Simulation summary

PBE0 run on NaBaI3 (space group Pnma) finished: band gap by PBE0 = 5.52 eV
PBE0 run on CsIn(CO3)2 (space group C2/c) finished: band gap by PBE0 = 6.29 eV
PBE0 run on Li2YReO6 (space group R3) finished: band gap by PBE0 = 4.33 eV